First-principles data

According to r2SCAN ΔSCF on r2SCAN+rVV10 geometries, a surface Ti atom (bonded to 5 N, and to Si of the adsorbate; level with the adsorbate-free surface's top heavy atom) beside the adsorbed product of the step SiH4 → SiH3* + H* on bare TiN (100) substrate (coverage 0.86 per nm²) (remark: its lab check passed, but had no case like this; the program warned about the relaxation's electronic state; the product may have lower forms) has a core-level Ti 2p3/2 binding-energy shift (relative to the substrate's own line) of 0.15 eV, an initial-state part of the Ti 2p3/2 shift (relative to the substrate's own line) of 0.12 eV and a final-state (screening) part of the Ti 2p3/2 shift (relative to the substrate's own line) of 0.03 eV.